Computed values

Hg8Ge (I4/mmm), cell parameters taken from Au8Ge / PET-MAD-S 1.6 (machine-learned potential) / elastic stiffness coefficient c44: 8.29 GPa / VRH Poisson's ratio: 0.472 / polycrystalline longitudinal sound velocity: 3.327 km s⁻¹ / transverse sound velocity vt of the polycrystalline aggregate: 0.765 km s⁻¹ / θD^el: 99.79 K
Sr2AsBr (R-3m) / SevenNet-l3i5 (machine-learned potential) / elastic stiffness coefficient c44: 15.93 GPa / VRH Poisson's ratio: 0.288 / polycrystalline longitudinal sound velocity: 3.506 km s⁻¹ / transverse sound velocity vt of the polycrystalline aggregate: 1.913 km s⁻¹ / θD^el: 196.7 K
MgCa4Te5 (R-3m) / PET-OMat-S+D3(BJ) (machine-learned potential) / elastic stiffness coefficient c44: 33.91 GPa / VRH Poisson's ratio: 0.245 / polycrystalline longitudinal sound velocity: 4.122 km s⁻¹ / transverse sound velocity vt of the polycrystalline aggregate: 2.396 km s⁻¹ / θD^el: 254.8 K
Cu4NiPt5 (P4/mmm) / PET-OMat-S (machine-learned potential) / elastic stiffness coefficient c44: 83.48 GPa / VRH Poisson's ratio: 0.347 / polycrystalline longitudinal sound velocity: 4.207 km s⁻¹ / transverse sound velocity vt of the polycrystalline aggregate: 2.036 km s⁻¹ / θD^el: 284.6 K